With HSE06+BSE, we obtain for monoclinic strontium metatantalate (SrTa₂O₆) (No. 12) (+1% equibiaxial strain in (100)) an exciton binding energy (lowest direct state) of 1.104 eV, a lowest bright exciton energy of 5.062 eV and an index of refraction at 589 nm (excitons included) of 2.023.